Calculations on orthorhombic titanium tungsten tantalum silicide TiW2TaSi4 (Pmm2, #25) with DFT (PBEsol) yield an E_form of -0.29 eV atom⁻¹.